## ordered Mg0.75Cd0.25S (space group Pmn21)
G0W0 from r2SCAN (with r2SCAN's spin-orbit coupling added) results
theoretical direct bandgap Eg,dir (G0W0 with SOC): 4.65 eV
theoretical ΔEg (direct minus fundamental, SOC-corrected G0W0): 0.00 eV

## CdAl4As4Se (space group Imm2)
G0W0 from r2SCAN (with r2SCAN's spin-orbit coupling added) results
theoretical direct bandgap Eg,dir (G0W0 with SOC): 2.64 eV
theoretical ΔEg (direct minus fundamental, SOC-corrected G0W0): 0.05 eV

## Zn2Si2SbAs3 (space group C2)
G0W0 from r2SCAN (with r2SCAN's spin-orbit coupling added) results
theoretical direct bandgap Eg,dir (G0W0 with SOC): 1.41 eV
theoretical ΔEg (direct minus fundamental, SOC-corrected G0W0): 0.00 eV

## Nb2Ba2O7 (space group P-1)
G0W0 from r2SCAN (with r2SCAN's spin-orbit coupling added) results
theoretical direct bandgap Eg,dir (G0W0 with SOC): 6.97 eV
theoretical ΔEg (direct minus fundamental, SOC-corrected G0W0): 0.04 eV

## Ba2V2O7 (space group P-1)
G0W0 from r2SCAN (with r2SCAN's spin-orbit coupling added) results
theoretical direct bandgap Eg,dir (G0W0 with SOC): 6.09 eV
theoretical ΔEg (direct minus fundamental, SOC-corrected G0W0): 0.03 eV

## Sn2Li2Se3 (space group C2/m)
G0W0 from r2SCAN (with r2SCAN's spin-orbit coupling added) results
theoretical direct bandgap Eg,dir (G0W0 with SOC): 1.39 eV
theoretical ΔEg (direct minus fundamental, SOC-corrected G0W0): 0.48 eV

## Ga2Ag2TeS3 (space group C2)
G0W0 from r2SCAN (with r2SCAN's spin-orbit coupling added) results
theoretical direct bandgap Eg,dir (G0W0 with SOC): 1.97 eV
theoretical ΔEg (direct minus fundamental, SOC-corrected G0W0): 0.00 eV

## Mg2BaSe3 (space group Cmcm)
G0W0 from r2SCAN (with r2SCAN's spin-orbit coupling added) results
theoretical direct bandgap Eg,dir (G0W0 with SOC): 3.77 eV
theoretical ΔEg (direct minus fundamental, SOC-corrected G0W0): 0.25 eV

## BaTeO4 (space group P21/c)
G0W0 from r2SCAN (with r2SCAN's spin-orbit coupling added) results
theoretical direct bandgap Eg,dir (G0W0 with SOC): 5.21 eV
theoretical ΔEg (direct minus fundamental, SOC-corrected G0W0): 0.00 eV

## ZnSr2S3 (space group Pnma)
G0W0 from r2SCAN (with r2SCAN's spin-orbit coupling added) results
theoretical direct bandgap Eg,dir (G0W0 with SOC): 4.08 eV
theoretical ΔEg (direct minus fundamental, SOC-corrected G0W0): 0.00 eV

## Ga4HgAs4Se (space group R3m)
G0W0 from r2SCAN (with r2SCAN's spin-orbit coupling added) results
theoretical direct bandgap Eg,dir (G0W0 with SOC): 0.78 eV
theoretical ΔEg (direct minus fundamental, SOC-corrected G0W0): 0.00 eV

## Al5C3N (space group P63/mmc)
G0W0 from r2SCAN results
theoretical direct bandgap Eg,dir (G0W0 with SOC): 3.39 eV
theoretical ΔEg (direct minus fundamental, SOC-corrected G0W0): 0.74 eV